Simulation summary

At the PBE+D3(BJ) level, a freestanding sheet of TiSeTe (P3m1) (5 layers) shows a calculated band gap of 0.00 eV.
According to LDA, a (11-20)-oriented surface of MgZr (R-3m) (6.1 Å film) (remark: doubtful: it includes the strain energy of another functional's geometry) has a surface energy of 1.50 J/m2.
At the PBE+D3(BJ) level, In2SeS (Cm) shows a volume of 27.5 Å³/atom.
At the PET-OMat-S (machine-learned potential) level, a (1 1 0)-oriented surface of B2 cobalt monoaluminide (Pm-3m) (22.2 Å film) shows a surface energy of 2.08 J/m2.